{"compound": "4H-SiC", "space_group": "No. 186", "system": "silver on the silicon site, 4H polytype, charge -1, spin 1, on the hexagonal site of Si, about C3v symmetry, nucleus: C with 4 Si at 1.88 to 1.89 Å, 2.91 Å from the atom with the most spin, mean of 3 alike", "method": "HSE06 hybrid DFT", "isotropic ¹³C hyperfine coupling a [MHz]": 3.62, "axial ¹³C hyperfine coupling b (A∥ = a + 2b) [MHz]": 1.09, "net spin on the atom (in its Voronoi cell) [electrons]": 0.018, "net s spin on the atom (in its PAW sphere) [electrons]": 0.001, "net p spin on the atom (in its PAW sphere) [electrons]": 0.010}
{"compound": "C", "space_group": "Fd-3m", "system": "Mg on C's site next to S on C's site, charge -1, spin 1/2, about Cs symmetry, nucleus: C with 4 C at 1.53 to 1.55 Å, 2.52 Å from the atom with the most spin, mean of 2 alike", "method": "PBEsol on HSE06 geometries", "remark": "this charge is never the stable one; probably depends on the cell's size", "isotropic ¹³C hyperfine coupling a [MHz]": 24.7, "axial ¹³C hyperfine coupling b (A∥ = a + 2b) [MHz]": 0.45, "net spin on the atom (in its Voronoi cell) [electrons]": 0.016}